rev-vdW-DF2 run on the reaction AlHCl2* → AlCl2* + H* on Al-terminated Al3Ta(110) finished: length of the breaking Al-H bond in the transition state = 2.58 Å, ν_imag of the transition state (magnitude, slab frozen) = 377 1/cm, q_Bader(ads) at the TS = -1.18 e, ZPE correction to the forward barrier = -0.07 eV
rev-vdW-DF2 run on the reaction AlHF* → AlF* + H* on Rh(111) finished: length of the breaking Al-H bond in the transition state = 2.40 Å, ν_imag of the transition state (magnitude, slab frozen) = 312 1/cm, q_Bader(ads) at the TS = 1.08 e, ZPE correction to the forward barrier = -0.03 eV
rev-vdW-DF2 run on the reaction AlH(CH3)* → Al(CH3)* + H* on Al/Co-terminated CoAl(110) finished: length of the breaking Al-H bond in the transition state = 2.30 Å, ν_imag of the transition state (magnitude, slab frozen) = 369 1/cm, q_Bader(ads) at the TS = 0.69 e
rev-vdW-DF2 run on *AlH₂ → *AlH + *H on RuAl(100) (Al-terminated) finished: length of the breaking Al-H bond in the transition state = 3.61 Å, ν_imag of the transition state (magnitude, slab frozen) = 63 1/cm, q_Bader(ads) at the TS = -1.23 e, ZPE correction to the forward barrier = -0.03 eV
rev-vdW-DF2 run on reaction Ti(N(CH3)2)2Cl* + AlH3Cl* → TiH(N(CH3)2)2Cl* + AlH2Cl* on Al-terminated Al3Ti(110) finished: length of the breaking Al-H bond in the transition state = 2.48 Å, d(Ti–H) at the transition state for the incipient bond = 2.96 Å, ν_imag of the transition state (magnitude, slab frozen) = 281 1/cm, q_Bader(ads) at the TS = -2.61 e, ZPE correction to the forward barrier = -0.02 eV
rev-vdW-DF2 run on surface step AlH₃Cl* + NiCl* → AlH₂Cl* + NiHCl* on the Al/Ni-terminated (110) face of NiAl finished: length of the breaking Al-H bond in the transition state = 2.40 Å, d(H–Ni) at the transition state for the incipient bond = 2.45 Å, ν_imag of the transition state (magnitude, slab frozen) = 443 1/cm, q_Bader(ads) at the TS = -1.31 e, ZPE correction to the forward barrier = -0.06 eV
rev-vdW-DF2 run on AlHCl* → AlCl* + H* on Mo(110) finished: length of the breaking Al-H bond in the transition state = 2.20 Å, ν_imag of the transition state (magnitude, slab frozen) = 455 1/cm, q_Bader(ads) at the TS = 0.00 e, ZPE correction to the forward barrier = -0.06 eV
rev-vdW-DF2 run on the reaction AlH3(N(CH3)3)* → AlH2(N(CH3)3)* + H* on Al-terminated θ-CuAl2(001) precovered with 1.1 dmap per nm², 1.83 nm² cell, dmap: 1-dimethylamino-2-propoxide (remark: the surface itself rearranges) finished: length of the breaking Al-H bond in the transition state = 3.86 Å, ν_imag of the transition state (magnitude, slab frozen) = 281 1/cm, q_Bader(ads) at the TS = -1.13 e, ZPE correction to the forward barrier = -0.09 eV